an O vacancy with added H near the interface of Al2O3 on Ge(001), 0.4 Å into the amorphous Al2O3 from interface 1, the upper (001) face of Ge against Al2O3; DFT (r2SCAN) (remark: one site in one model; this method missed its lab check); relaxed Ge-H bond length, charge +1: 1.521 Å; harmonic Ge–H stretching wavenumber in charge state +1: 2176 cm-1; anharmonic germanium-hydrogen stretching wavenumber, charge +1: 2114 cm-1; harmonic ν̃(Ge–D) for defect charge +1: 1550 cm-1; Ge-D local vibrational mode (LVM) frequency with anharmonic correction, charge state +1: 1518 cm-1